Sr3Mn2Ni4As6 (I4/mmm) | DFT (r2SCAN) | formation enthalpy -0.79 eV per atom
ZnIn2At4 (P21) | r²SCAN+rVV10 | formation enthalpy -0.40 eV per atom
Ta3Te2Se4 (P3m1) | optB86b-vdW | formation enthalpy -0.64 eV per atom
SrPd2AlGe (I4mm) | DFT (r2SCAN) | formation enthalpy -0.74 eV per atom
Cs2ThI4Cl2 (I4/mmm) | r²SCAN+rVV10 | formation enthalpy -1.93 eV per atom
MgMnSbF7 (P1) | r²SCAN+rVV10 | formation enthalpy -3.00 eV per atom
CaBiO2Cl (P21/m) | r²SCAN+rVV10 | formation enthalpy -2.29 eV per atom
Cs2MnTe2 (Ibam) | DFT-PBE | formation enthalpy -0.81 eV per atom